compound & space group & case & method & calculated energy band gap [eV] & experiment \\
\hline
zinc-blende CdS & F-43m & +3% shear strain between [110] and [001] & HSE06 & 1.84 & unstrained CdS (cubic, F-43m): band gap = 2.5 eV (298 K) \\
monoclinic CsKAuSb & No. 11 & pressure: 2 GPa & LMBJ & 1.38 & - \\